DFT results

rev-vdW-DF2 run on Mn2ZnAs2 (P-3m1, #164) finished: energy of formation = 0.04 eV/atom
DFT (PBEsol) run on β-PbO2 (P42/mnm) finished: lattice constant a = 5.006 Å, lattice constant c = 3.412 Å; vs expt.: a = 4.946, c = 3.379 Å (rutile)
PBE+D3 run on hexagonal perovskite Ba5Nb4O15 finished: lattice constant a = 5.806 Å, lattice constant c = 11.801 Å; vs expt.: a = 5.788, c = 11.778 Å (5H)
PBE0 run on wurtzite MgTe (P6_3mc, #186), cell and ions relaxed in r2SCAN+rVV10 finished: calculated band gap = 4.02 eV; vs expt.: band gap 3.49 eV (β, wurtzite, direct)